DFT results

formula & symmetry & system & theory & superconducting temperature by anisotropic Eliashberg theory in r2SCAN, with any correction for spin-orbit coupling [K] \\
\hline
Ti$_4$P$_3$S & P$\bar{3}$m1 & spin-orbit: if heavy & anisotropic Eliashberg theory in r2SCAN & 0.0 \\